DFT results

| Formula | Symmetry | Functional | Density of states within about 0.4 eV of the Fermi energy [states/eV per atom] |
|---|---|---|---|
| TiHf₂NbO₈ | Pmm2, #25 | HSE06 | 0.092 |